Computed values

At the DFT (PBEsol) level, Zr3Te (space group I-4) shows a magnetization M of 0.00 μ_B/atom.

According to r2SCANh, indium antimonide has a magnetization M of 0.00 μ_B/atom.

At the r2SCAN meta-GGA level, FeCoNi3 (space group Cm) shows a magnetization M of 1.38 μ_B/atom.

At the r2SCAN meta-GGA level, Ni3Pt4Ga (space group I4/mmm) shows a magnetization M of 0.42 μ_B/atom.

At the HSE06 hybrid DFT level, CuCd2InS4 (space group I-4) shows a magnetization M of 0.00 μ_B/atom.

At the r2SCAN+rVV10 level, Ho3TlC (space group Pm-3m) (remark: 4f moments left out) shows a magnetization M of 0.00 μ_B/atom.

According to r2SCAN+U+rVV10, SrNiTeO6 (space group P312) has a magnetization M of 0.00 μ_B/atom.

At the r2SCAN meta-GGA level, Ta18CdGe11 (space group C2) shows a magnetization M of 0.00 μ_B/atom.

At the r2SCAN+U+rVV10 level, Cu2ZnO4 (space group I4_1/amd) shows a magnetization M of 0.00 μ_B/atom.

According to r2SCAN+rVV10, Ba2Hf7O16 (space group R-3) has a magnetization M of 0.00 μ_B/atom.

At the r2SCAN+rVV10 level, Tl3TaS4 (space group I-43m) shows a magnetization M of 0.00 μ_B/atom.

At the r2SCAN meta-GGA level, RbSbClF3 (space group Pbca) shows a magnetization M of 0.00 μ_B/atom.

At the r2SCAN meta-GGA level, ordered CaMg0.5Zn0.5 (space group Cmcm) shows a magnetization M of 0.00 μ_B/atom.

At the r2SCAN meta-GGA level, PdBe2 (space group Fd-3m) shows a magnetization M of 0.00 μ_B/atom.

According to r2SCAN meta-GGA, CuAlGeSe4 (space group I-4) has a magnetization M of 0.00 μ_B/atom.

At the r2SCAN+rVV10 level, Hg24Cd7CoSe32 (space group Cm) (remark: the magnetic order is undecided) shows a magnetization M of 0.05 μ_B/atom.